Simulation summary

HSEsol gives a TaRuAu(1 1 0) slab (space group I4mm) (9.3 Å thick film) (remark: doubtful) an electron work function of 4.99 eV.

DFT (r2SCAN) predicts that a (100) film of YMnSiN (about 7 Å thick (on the ordered crystal's own axes), with Co for the outermost Mn) (remark: doubtful) has an electron work function of 3.60 eV.

DFT (PBEsol) predicts that a Cs₂NaFeH₆(112̄0) slab (space group P3̄m1) (6.2 Å thick film) has an electron work function of 2.00 eV.

DFT (r2SCAN) gives a HfAuZn₄(112̄0) slab (space group P6/mmm) (8.6 Å thick film) an electron work function of 4.33 eV.

hybrid DFT (HSE06) predicts that an Ag₃Cu(112̄0) slab (space group P6̄m2) (8.4 Å thick film) has an electron work function of 4.02 eV.

MGGAC predicts that a MgSc₂Ni(1 1 0) slab (space group P4/mmm) (9.0 Å thick film) has an electron work function of 3.42 eV.

HISS gives a film with its surfaces parallel to the (001) planes of Y₅InTe₄ (around 9 Å in thickness, indices relative to the ordered structure's axes, outermost In exchanged for Tl) an electron work function of 3.10 eV.

vdW-DF3-opt2 gives an IrGaGe₂(1 1 0) slab (space group Cmcm) (7.1 Å thick film) an electron work function of 4.65 eV.